Calculated properties

Within HSE06, the (110) surface of Y5Bi4S (I4/m) (20.4 Å film) is found to have a vacuum work function of 3.72 eV. The (010) surface of Co4PdNi (Amm2) (5.1 Å film) was studied in PBEsol+DMFT, where its largest screened d-shell local moment in the paramagnetic phase equals 1.755 μB and its largest equal-time local magnetic moment of any d shell equals 1.932 μB.